{"formula": "Ca2Ga3Mg", "sg": "R-3m", "case": "using the Ca2MgAl3 cell parameters", "xc": "DFT (r2SCAN)", "resistivity times mean free path, ρλ (along c) [10⁻¹⁶ Ω m²]": 15.63}